Simulation summary

We ran AM05 on the aluminum boride AlB₂ [P6/mmm, no. 191] (-1.5% (0001) biaxial strain) and found that its calculated band gap is 0.00 eV.
When intermetallic CoNi₂Sn₆ [Immm, no. 71] is calculated with rSCAN, the density of states within about 0.2 eV of the Fermi level is 0.354 states/eV per atom.
We ran MACE-MPA-0 (machine-learned potential) on Pb₃SeTe₂ [P6̄m2, no. 187] and found that its elastic constant C44 is 17.69 GPa.
We ran r²SCAN on AsI₃ [R3̄, no. 148] (under an applied pressure of 1 GPa) and found that its calculated smallest direct gap is 2.201 eV.